{"compound": "Ca3Pd2Ag7", "space_group": "C2/m", "method": "r2SCAN", "a [Å]": 9.609, "unit-cell edge length b [Å]": 5.548, "c-axis lattice parameter [Å]": 9.774}
{"compound": "Ba3CaRu2O9", "space_group": "P-3m1", "system": "Cu substituting for Ru, 16.7% Cu", "method": "r2SCAN", "a [Å]": 5.808, "c-axis lattice parameter [Å]": 7.177, "mean distance between the dopant and its 6 nearest neighbours [Å]": 2.055, "lattice volume change on a per-atom basis [%]": 1.519}
{"compound": "Y12Ni6Sn", "space_group": "Im-3", "system": "substitutional silver impurity at the nickel site, site fraction 1/12", "method": "r2SCAN", "a [Å]": 9.770, "mean distance between the dopant and its 7 nearest neighbours [Å]": 2.888, "lattice volume change on a per-atom basis [%]": 1.243}
{"compound": "Cu2MnSiS4", "space_group": "I-42m", "system": "In substituting for Si, 1 in 5", "method": "r2SCAN", "a [Å]": 5.365, "c-axis lattice parameter [Å]": 10.41, "mean distance between the dopant and its 4 nearest neighbours [Å]": 2.453, "lattice volume change on a per-atom basis [%]": 2.006}
{"compound": "Cd3Zn4SSe6", "space_group": "Cm", "system": "substitutional indium impurity at the cadmium site (site 1 of 3), with 16.7% indium", "method": "r2SCAN", "a [Å]": 13.72, "unit-cell edge length b [Å]": 4.096, "c-axis lattice parameter [Å]": 12.51, "mean distance between the dopant and its 4 nearest neighbours [Å]": 2.712, "lattice volume change on a per-atom basis [%]": 1.310}
{"compound": "TaMnCoGa", "space_group": "F-43m", "system": "substitutional iron impurity at the cobalt site, site fraction 1/8", "method": "r2SCAN", "a [Å]": 5.899, "mean distance between the dopant and its 8 nearest neighbours [Å]": 2.541, "lattice volume change on a per-atom basis [%]": 0.045}
{"compound": "Co2CuAl3", "space_group": "P4/mmm", "method": "PBEsol", "a [Å]": 2.822, "c-axis lattice parameter [Å]": 8.871, "ρ [g/cm^3]": 6.168, "nearest-neighbor distance averaged over all atoms [Å]": 2.461, "closest atom–atom distance [Å]": 2.437}
{"compound": "SrFeGa4", "space_group": "Pmma", "system": "substitutional germanium impurity at the gallium site (4-fold site), site fraction 1/16", "method": "r2SCAN", "a [Å]": 7.744, "unit-cell edge length b [Å]": 3.985, "c-axis lattice parameter [Å]": 7.427, "lattice volume change on a per-atom basis [%]": 0.246}